Calculated properties

Compound, Space group, Case, Method, Remark, Defect formation energy [eV]
TiRhPdCu, Pmmm, "neutral Pd-on-Ti antisite, 32-atom cell, from the pure elements", SOGGA11, doubtful: it includes the strain energy of another functional's geometry, 2.27
SnGe11, No. 21, "neutral missing Ge atom (site 4 of 5), 24-atom cell, Sn-rich growth conditions", hybrid DFT (HSE06), doubtful: it includes the strain energy of another functional's geometry, 2.88
Ca2Cu3InGa4, P-4m2, "neutral In-on-Ca antisite, 30-atom cell, from the pure elements", PET-MAD-S 1.6 (machine-learned potential), -, 2.59
E-phase TiNiSi, -, "neutral missing Ti atom, 24-atom supercell, referenced to the pure elements", DFT (LDA), doubtful: it includes the strain energy of another functional's geometry, 4.07
VFeCoGa, No. 216, "neutral missing Co atom, 32-atom supercell, referenced to the pure elements", DFT (r2SCAN), doubtful, 0.81
CaLa2Ag6, P6/mmm, "neutral Ag interstitial, 27-atom cell, from the pure elements", DFT (r2SCAN), -, 0.27
MgLa2YCo, No. 123, "neutral antisite Co on the La sublattice, 30-atom supercell, referenced to the pure elements", hybrid DFT (HSE06), doubtful: it includes the strain energy of another functional's geometry, 0.80
W2Ir9Ni, No. 123, "neutral missing W atom, 48-atom supercell, referenced to the pure elements", DFT (PBEsol), -, 3.38
Ga2AlN2P, P63mc, "neutral N vacancy (next to 1 Al and 3 Ga), 36-atom cell, from the pure elements", MACE-MPA-0 (machine-learned potential), -, 3.00
Si5C3, No. 156, "neutral missing C atom (site 2 of 3), 32-atom cell, Si-rich growth conditions", DFT (r2SCAN), -, -0.91
MgYNi4, No. 216, "neutral antisite Ni on the Y sublattice, 24-atom supercell, referenced to the pure elements", hybrid DFT (HSE06), doubtful: it includes the strain energy of another functional's geometry, 3.23
MoBr3, No. 59, "neutral missing Mo atom, 32-atom cell, Br-rich growth conditions", hybrid DFT (HSE06), doubtful: it includes the strain energy of another functional's geometry, 0.21
TiAu2Sn, No. 123, "neutral antisite Ti on the Sn sublattice, 32-atom supercell, referenced to the pure elements", hybrid DFT (HSE06), doubtful: it includes the strain energy of another functional's geometry, -0.13
Ta2Nb2As5P3, No. 8, "neutral missing As atom (next to 2 Nb, 3 P and 1 Ta), 36-atom supercell, referenced to the pure elements", r²SCAN+rVV10+SOC, -, 3.15
LaPtGe2, No. 11, "neutral missing Pt atom, 32-atom supercell, referenced to the pure elements", MACE-MPA-0 (machine-learned potential), -, 2.18
Sc2AgAl2, P4/mbm, "neutral Ag-on-Sc antisite, 30-atom cell, from the pure elements", DFT (LDA), doubtful: it includes the strain energy of another functional's geometry, 1.36
Pt2NiCuAl6, No. 156, "neutral native Pt interstitial, 30-atom supercell, referenced to the pure elements", vdW-DF-cx, doubtful: it includes the strain energy of another functional's geometry, -1.67
Ta4AlGe, No. 97, "neutral antisite Ta on the Ge sublattice, 24-atom supercell, referenced to the pure elements", DFT (r2SCAN), -, 3.59
Pd4CuAl3, No. 123, "neutral antisite Pd on the Al sublattice (14-fold site), 32-atom supercell, referenced to the pure elements", PET-OMat-S (machine-learned potential), -, 1.04
Sn2HgS3, No. 139, "neutral antisite S on the Sn sublattice, 30-atom supercell, referenced to the pure elements", DFT (PBEsol), -, 1.57
HfTi4Al2C3, No. 166, "neutral antisite Al on the C sublattice (next to 6 Ti), 40-atom supercell, referenced to the pure elements", DFT (r2SCAN), -, 5.91
K2GeF6, No. 164, "neutral missing F atom, 27-atom supercell, referenced to the pure elements", SevenNet-0 (machine-learned potential), -, 4.18
YSc4InN6, No. 156, "neutral antisite In on the Sc sublattice (site 1 of 4), 36-atom supercell, referenced to the pure elements", PET-OMat-S (machine-learned potential), -, 4.54
CdIn2SiAs4, No. 121, "neutral missing As atom, 32-atom supercell, referenced to the pure elements", MACE-MPA-0 (machine-learned potential), -, 2.03
Ba2AgO6I, No. 148, "neutral antisite Ag on the I sublattice, 40-atom supercell, referenced to the pure elements", SevenNet-0 (machine-learned potential), -, 4.54
Mg2NiIn8, No. 123, "neutral C interstitial, 33-atom supercell, referenced to the pure elements", DFT (LDA), doubtful: it includes the strain energy of another functional's geometry, 2.81
Ta3WS6Te2, No. 1, "neutral missing S atom (site 5 of 6), 24-atom supercell, referenced to the pure elements", HSE06+D3(BJ), doubtful: it includes the strain energy of another functional's geometry, 4.28
PdSnS, No. 29, "neutral native Sn interstitial, 24-atom supercell, referenced to the pure elements", vdW-DF-cx, doubtful: it includes the strain energy of another functional's geometry, 3.26
Ta5Ti3C8, No. 21, "neutral antisite Ti on the Ta sublattice (site 2 of 4), 32-atom supercell, referenced to the pure elements", DFT (r2SCAN), -, -0.68
Co3Cu2, No. 8, "neutral missing Co atom (site 5 of 6), 30-atom cell, Cu-rich growth conditions", DFT (PBEsol), -, 1.62
Hf3Ta4C7, No. 1, "neutral missing C atom (site 5 of 7), 42-atom supercell, referenced to the pure elements", r²SCAN+D3(BJ)-ATM, -, 1.59
Hf4S5Se2Te, No. 8, "neutral missing Hf atom (next to 3 S, 1 Se and 2 Te), 24-atom supercell, referenced to the pure elements", DFT (LDA), doubtful: it includes the strain energy of another functional's geometry, 5.03